| crystal | symmetry | case | theory | remark | result |
|---|---|---|---|---|---|
| NbPt | Pmma | - | TM | - | E_f -0.63 eV atom⁻¹ |
| Zn3Cd2Se5 | Imm2, No. 44 | - | PET-OMAD-S (machine-learned potential) | - | isotropic average of the lattice thermal conductivity tensor at 300 K 5.722 W m-1 K-1; mean κ_lat of the monoisotopic crystal at T = 300 K 5.834 W m-1 K-1 |
| chalcopyrite GaAgSe2 | - | +1.6% strain applied along the [110] axis | optB86b-vdW | - | elastic strain energy 0.932 meV per atom; uniaxial stress (+ tensile, − compressive) 0.756 GPa |
| InGa2P2Bi | Cm, No. 8 | - | HSE06 | doubtful: it includes the strain energy of another functional's geometry | E_f -0.25 eV atom⁻¹ |